| compound | symmetry | system | functional | remark | result |
|---|---|---|---|---|---|
| the gas-phase dissociative electron attachment e⁻ + SiOI2 → SiI2 + O⁻ | - | - | CCSD(T)//ωB97X-D3(BJ) | not checked against measurements | thermochemical onset at 0 K 4.10 eV |
| Si dangling bond (backed by two N and one O) with added H near the interface of Si4O5N2 on Si(001) | - | a-Si<sub>4</sub>O<sub>5</sub>N<sub>2</sub> side of interface 1, d = 1.9 Å | HISS | one site in one model; a lower structure may be missing; not checked against measurements | hydrogen binding energy (positive when bound, relative to the free atom) for a charge-conserving reaction at q = 0 4.17 eV; energy required to remove H as a free atom with E<sub>F</sub> at the top of the Si valence band 2.88 eV; H detachment energy to a free atom (electron chemical potential at Si midgap, positive if bound) 3.59 eV; hydrogen binding energy referenced to the free atom for a Fermi level at the silicon conduction band edge (positive when bound) 4.17 eV |
| (-111) facet of monoclinic HfO<sub>2</sub> hydroxylated to 2.3 terminal and 2.3 bridging OH sites per nm² | - | band of the skeletal bend at C bonded to two C and N (mixed with the bend of CH bonded to two C; the highest in wavenumber of 4 such; one mode per cell) at the reacting site after the step OH* + aniline → NHPh* + H2O, cell area 1.3 nm² | r2SCAN+rVV10 | not checked against measurements; the product may have lower forms | IR intensity per cell with the field normal to the surface 28 km/mol |
| anatase TiO<sub>2</sub>:Ca,Ta (1 Ca and 2 Ta at Ti sites, 16-formula-unit cell) | - | lowest-energy configuration found, zero stress, space group P1, axes of the ideal anatase cell with a ≤ b | DFT (LDA) | the same calculation in r2SCAN+rVV10 missed its lab check; the cell is polar, so this may be a frozen ferroelectric's response | frequency of the soft mode polarized along a 39 cm-1; soft-mode wavenumber along b 151 cm-1; polar soft-mode frequency ω<sub>SM</sub> along c 306 cm-1; a-axis soft-mode contribution normalized to the a-axis ionic dielectric constant 0.25; Δε<sub>soft</sub>/ε<sub>ion</sub> along b 0.12; soft-mode dielectric strength normalised to the sum over all polar phonons (E ∥ c) 0.10 |
| amorphous Ga-Zn oxide (Ga:Zn = 2:1) | - | O atom (bonded to 2 Ga and 1 Zn; 3.68 Å from the defect) at an O vacancy (charge +2; the missing O was bonded to 3 Ga; nearest metals Ga at 2.2 Å, Ga at 2.2 Å, Ga at 2.8 Å, Ga at 3.3 Å and Zn at 3.4 Å) | LAK on r2SCAN geometries | such values missed their lab check; a learned potential made the glass; includes a lasting rearrangement of the glass | NQCC C_Q for ¹⁷O 5.12 MHz |
| α-quartz SiO<sub>2</sub> | P3<sub>2</sub>21 | P<sub>Si</sub>–v<sub>Si</sub> pair, charge -3, C1 symmetry, local vibrational mode: the 2nd highest of 2 found about its light atoms, mainly a stretch of O-P, in a phonon gap | DFT (r2SCAN) | its lab check passed, but had no case like this; further local modes may be missing | harmonic vibrational wavenumber 964 cm-1; ω<sub>harm</sub> (¹⁶O→¹⁸O, one O at 1.59 Å from defect P) 930 cm-1 |
| fully H-covered 4H-SiC(0001) with one adatom on each top Si site | - | reaction Si-H* + Hf(NMe2)4 → Si-NMe2* + HfH(NMe2)3 (Hf(NMe2)4 = tetrakis(dimethylamido)hafnium), 0.98 nm² supercell | r2SCAN+rVV10 | this method missed its lab check on barriers; on the hexagonally stacked one of this polytype's two terraces | activation energy E<sub>a</sub> referenced to the adsorbed state 2.00 eV; ΔE‡ relative to the separated reactants 1.41 eV |
| wurtzite AlN with Hf on 6.25% of the cation sites and compensating vacancies on 2.08% of the cation sites | - | (0001) film at +3% biaxial strain, one quasi-random Al44Hf3N48 cell | DFT (LDA) | not checked against measurements | piezoelectrically stiffened longitudinal sound velocity along the c axis 8.65 km/s |
| cleavage of fluorine from surface-bound SiClF<sub>2</sub>, with SiClF and F both staying adsorbed, on CoSi<sub>2</sub>(111) terminated by silicon | - | - | harmonic transition-state theory on optB88-vdW//rev-vdW-DF2 | the same calculation in rev-vdW-DF2 missed its lab check on barriers | lg(k<sub>fwd</sub>/s⁻¹) at 200 °C 6.2; lg(k<sub>fwd</sub>/s⁻¹) at 300 °C 7.3; lg(k<sub>fwd</sub>/s⁻¹) at 400 °C 8.1; lg(k<sub>rev</sub>/s⁻¹) at 300 °C, site-normalised, unit coverages 11.1 |
| (111)-stacked superlattice of perovskite-structured SrTiO<sub>3</sub> and LaScO<sub>3</sub> | - | 3 and 1 cation planes in turn, stress-free, space group P1, pseudocubic axes a ≤ b ≤ c, single domain at 0 K and fixed strain | DFT (LDA) | the same calculation in r2SCAN+rVV10 missed its lab check; the cell is polar, so this may be a frozen ferroelectric's response; omits the quantum motion that keeps real SrTiO3 non-polar | average total (electronic + ionic) dielectric constant 75.1; ε<sub>⊥</sub>(ω = 0) normal to the layers 78.9; static κ along the a axis 75.1; b-axis static dielectric constant 78.5; static relative permittivity along the c axis 71.7 |
| Al-substituted Pbca ZrO<sub>2</sub> (antipolar orthorhombic), Al/(all cations) = 6.25%, compensating O vacancy site fraction = 1.56% | - | on a (001) polar-phase template at -3% epitaxial strain, in its own energetically favored orientation, one Zr<sub>30</sub>Al<sub>2</sub>O<sub>63</sub> quasirandom configuration | r2SCAN+rVV10 | - | Al effective coordination number 4.9; average bond distance of Al to its bonded neighbors 1.908 angstrom; Zr effective coordination number 6.7; average bond distance of Zr to its bonded neighbors 2.137 angstrom; O effective coordination number 3.3; average bond distance of O to its bonded neighbors 2.118 angstrom |
| shorted parallel-plate capacitor made of (0001)-oriented WZ Al<sub>0.67</sub>Sc<sub>0.33</sub>N and (111)-oriented, silicon-terminated NiSi<sub>2</sub> electrodes | - | 8 cation planes thick, ordered alloy with zigzag chains of the rarer cation, fluorite-type NiSi2 strained to fit the film, abrupt single-domain model, polarized from bottom to top, with one N moved from the film's outermost layer into the electrode at the top interface, one per 83 Å², neutral cell | PBEsol on r2SCAN+rVV10 geometries | not checked against measurements; includes the electrode's rearranging | energy change on moving that nitrogen atom into the electrode 4.13 eV |
| AlRh | Pm-3m | Rh<sub>i</sub> center | r2SCAN + defect scattering theory | not checked against measurements; a host atom left its site as it relaxed | specific residual resistivity (dilute limit) 46.3 μΩ cm per at.% |
| InGaZnO<sub>4</sub> (amorphous, quench rate = 3 K/ps) | - | Ga atom (bonded to 4 O; 3.61 Å from the defect) at interstitial H (charge +1; as a hydroxyl; nearest metals Zn at 2.4 Å, Zn at 2.5 Å, In at 2.6 Å, Ga at 2.9 Å and In at 3.0 Å) | LAK on r2SCAN geometries | such values missed their lab check; a learned potential made the glass; includes a lasting rearrangement of the glass | quadrupole interaction constant C_Q of the ⁷¹Ga nucleus 17.9 MHz |
| non-crystalline Ga-Zn oxide of metal composition Ga:Zn = 1:5 | - | O atom (bonded to 1 Ga and 2 Zn; to 4 Zn without the defect; 2.33 Å from the defect) at an O vacancy holding two H (charge +2; as one H on metal and a hydroxyl; the missing O was bonded to 2 Ga and 1 Zn; nearest metals Ga at 1.4 Å, Zn at 1.9 Å, Ga at 2.3 Å, Zn at 3.6 Å and Zn at 3.6 Å) | HSE06 on r2SCAN geometries | such values missed their lab check; a learned potential made the glass; includes a lasting rearrangement of the glass; the sign means little, as η is near 1 | NQCC C_Q for ¹⁷O 5.20 MHz |
| gaseous MoOCl(NEt2) | - | name: chloro(diethylamido)oxomolybdenum | ωB97M-V//ωB97X-D3(BJ) | a ground state's spin is unsure | E(anion//anion) − E(anion//neutral) -0.27 eV |
| bare tungsten(110) | - | reaction HfCp2Cl2 → C10H9Cl2Hf* + H* (by C-H scission; HfCp2Cl2 = dichlorobis(cyclopentadienyl)hafnium) at a full inhibitor layer of (dimethylamino)trimethylsilane (bound by SiMe3(NMe2) → SiC5H14N* + ½ H2; 2.0 per nm²), 1.48 nm² supercell | r2SCAN+rVV10 | not checked against measurements; the inhibitors move aside, over an unknown barrier | ΔE<sub>rxn</sub> (separated reactants → adsorbed products) -1.37 eV |
| stack of Al2O3 on As-terminated GaAs(001) | - | interface 1, the upper As-terminated (001) face of GaAs against Al2O3 | hybrid DFT (HSE06) | one small model of the interface; this method missed its lab check | valence band discontinuity, E<sub>v</sub>(GaAs) − E<sub>v</sub>(amorphous Al<sub>2</sub>O<sub>3</sub>) 3.99 eV; conduction band offset (CBO) of amorphous Al<sub>2</sub>O<sub>3</sub> relative to GaAs, positive if the amorphous Al<sub>2</sub>O<sub>3</sub> CBM is higher 0.20 eV |
| Xe + Ir system (two neutral atoms in free space) | - | lowest potential curve found, separated-atom asymptote set to zero | scalar-relativistic ωB97M-V | not checked against measurements | interaction energy at a separation of 0.9 Å 529.6 eV; interaction energy at a separation of 1 Å 336.8 eV; interaction energy at a separation of 1.1 Å 215.7 eV |
| ligand-exchange pathway from HfCl<sub>4</sub> + SiH<sub>2</sub>Cl<sub>2</sub> to HfHCl<sub>3</sub> + SiHCl<sub>3</sub> in the gas phase | - | - | transition-state theory with Eckart tunneling on PW6B95-D3(BJ)//ωB97X-D3(BJ) | not checked against measurements; a lower saddle may exist | log10 of the bimolecular rate constant in cm³/(molecule·s) at 100 °C (high-pressure limit) -30.3; log10 of the bimolecular rate constant in cm³/(molecule·s) at 200 °C (high-pressure limit) -27.1; log10 of the bimolecular rate constant in cm³/(molecule·s) at 300 °C (high-pressure limit) -25.0; log10 of the bimolecular rate constant in cm³/(molecule·s) at 400 °C (high-pressure limit) -23.5 |
| gas-phase dissociative electron attachment e⁻ + HfCp(OMe)3 → HfCp(OMe)2⁻ + OCH3 | - | - | r2SCAN-D4//ωB97X-D3(BJ) | not checked against measurements | thermochemical onset at 0 K 4.65 eV |
| Ge | Fd-3m | (111) coherent twin boundary, ε<sub>∥</sub> = +2% (biaxial, in-plane, tension positive) | DFT (r2SCAN) | - | excess volume per unit fault area, ΔV/A 0.017 angstrom |
| non-crystalline Ga-Zn oxide of metal composition Ga:Zn = 1:1 | - | Zn atom (neighbours O at 1.94 and 2.05 Å; H at 1.63 Å; nearest metal Ga at 2.54 Å; 1.63 Å from the defect) at an O vacancy holding one H (charge 0; as H on metal; the missing O was bonded to 1 Ga and 3 Zn; nearest metals Zn at 1.7 Å, Zn at 2.0 Å, Ga at 2.2 Å, Zn at 2.7 Å and Ga at 3.3 Å) | HSE06 on r2SCAN geometries | a learned potential made the glass; this form is never the stable one in HSE06 | atomic s spin population ρ<sub>s</sub> in the PAW sphere 0.038 electrons; atomic p spin population (PAW sphere) 0.065 electrons; d spin density integrated over the atom's PAW sphere 0.012 electrons |
| the coincidence interface of Cu(111) with O-terminated α-quartz SiO2(0001) | - | matched at 4:1 surface cells, rotated by 0°, SiO2 strained by 2.8% and 2.8% | DFT (r2SCAN) | an idealized interface; the clean interface may be only metastable | lowest formation energy of an interfacial Cu vacancy (against bulk Cu) 0.26 eV; lowest formation energy of an interfacial Cu interstitial (against bulk Cu) 0.56 eV |